SevenNet-0 (machine-learned potential) gives Ba₂ZrPbO₆ (P4/mmm) an elastic stiffness constant C44 of 62.69 GPa. DFT-PBEsol gives TiVO4 (I-4m2) (at 16 GPa) an electronic density of states near the Fermi level (within about 0.2 eV) of 0.413 states/eV per atom, a near-EF spin polarization of 77.60 % and a largest local spin magnetic moment μ_spin of 0.578 μ_B. rVV10 predicts that La₂AsF₂Cl (P4mm) (remark: doubtful: the gap is so narrow that the bands may be inverted) has a direction-averaged hole mass mh (harmonic mean) of 0.315 m_0. EAM (force field) predicts that Ni2AuAg (Pmm2) has a B0 of 138 GPa.